| formula | case | functional | remark | net spin magnetic moment per cell [μ_B] | largest local magnetic moment (spin contribution) [μ_B] |
|---|---|---|---|---|---|
| rhombohedral barium metatitanate | vanadium-on-Ti substitution, 1 in 7 | PBE | doubtful | 1 | 0.818 |